DFT results

rev-vdW-DF2 gives AuGaSeTe [P-6m2] (on the lattice of InGaSeTe) a D(E) averaged from about 0.2 eV below to about 0.2 eV above EF of 0.367 states/eV per atom.
vdW-DF3-opt2 predicts that La2Au2CuPt3 [Cm] (+2.4% biaxial strain in the (001) plane) (remark: doubtful) has a D(E) averaged from about 0.2 eV below to about 0.2 eV above EF of 0.332 states/eV per atom.